AuSrBaGe2Si (Fmmm, no. 69) by r2SCAN (remark: metallic, and in good metals electrons carry most of the heat) -> bulk over shear modulus 1.44, longitudinal sound speed 4.22 km/s, transverse sound speed 2.53 km/s, mean sound speed 2.80 km/s, Debye temperature 282 K, minimum lattice thermal conductivity 0.59 W/(m K)
TcCs2Cl2F4 (C2/m, no. 12) by r2SCAN+rVV10 -> energy above hull 53 meV/atom, cohesive energy 4.09 eV/atom, density 4.20 g/cm³
Cu2La3Si4 (C2/m, no. 12) by r2SCAN -> volume 21.5 Å³/atom
FeCrZr (C2/m, no. 12) by r2SCAN -> site moments (Zr) -0.34 μB, site moments (Fe) 2.46 μB